According to PBEsol, CuGeF6 (P-1) (-1.5% biaxial strain in the (001) plane) has a largest spin moment on one atom of 0.749 μB, an energy relative to the unstrained cell of 0.697 meV/atom and a mean in-plane stress, positive in tension of -0.642 GPa.

At the PBEsol level, Sr3Ca3GeO8 (C2/m) (+3% biaxial strain in the (001) plane) (remark: without LO-TO splitting) shows a highest zone-center phonon frequency of 515 cm⁻¹.

According to HSE06, orthorhombic SrCaPdGa (Amm2) has a computed band gap of 0.00 eV.

At the PBEsol level, chalcopyrite AGSe (I-42d) shows a formation energy of -0.41 eV per atom. When it is measured, the formation enthalpy is -239.4 kJ/mol (298 K, EMF).

According to PBEsol, rhombohedral ZnHg3SeTe3 (R3m) has an elastic constant C44 of 13.63 GPa, a Poisson's ratio (Hill average) of 0.349, a longitudinal speed of sound in a polycrystal of 2.968 km/s, a transverse speed of sound in a polycrystal of 1.430 km/s and an elastic Debye temperature of 151.7 K.

According to PBEsol+SOC, cubic MoIrGe (F-43m) has a volume of 17.0 Å³ per atom.

At the DD-RSH-CAM level, monoclinic Sn3PbF4Br4 (Cm) shows a computed band gap of 3.64 eV.

At the HSE12+SOC level, tetragonal CaLiBi (I4/mmm) (fixed CaMgBi cell) shows a density of states within about 0.2 eV of the Fermi level of 0.128 states/eV per atom.

According to GAM, Ga6P2AsSb3 (P3m1) (+3.6% uniaxial strain along [0001]) has a volume of 27.4 Å³ per atom.

According to HSE06, rhombohedral Ge3Si7 (R3m) ((0001)-plane biaxial strain: +1.5%, cell clamped out of plane) has a lowest optical phonon at the zone centre (negative if imaginary) of 66.88 cm⁻¹.

According to PBEsol, orthorhombic K2NaLiZn2Se4 (C222) has a volume of 23.9 Å³ per atom.

At the PBEsol level, trigonal In2Al2PAs3 (P3m1) ((10-10)-plane biaxial strain: +2.4%, cell clamped out of plane) shows an energy relative to the unstrained cell of 13.35 meV/atom and a mean in-plane stress, positive in tension of 3.425 GPa.

According to HSE06+D3(BJ), trigonal AlSnSe3 (P-31m) (remark: doubtful: it includes the strain energy of another functional's geometry) has a formation energy of -0.57 eV per atom.

According to PBEsol, Hg2Cd4TeSSe4 (Cm) has a formation energy of -0.42 eV per atom.

According to optB88-vdW, Ba3Ca5Cd2 (P1) (remark: doubtful: it includes the strain energy of another functional's geometry) has an energy of mixing from Ca4Cd and Ba4Cd in the I4/m structure of 26.06 meV/atom.

At the HSE06 level, orthorhombic BaSrCdAs2 (Cmc2_1) shows a computed smallest direct gap of 1.237 eV.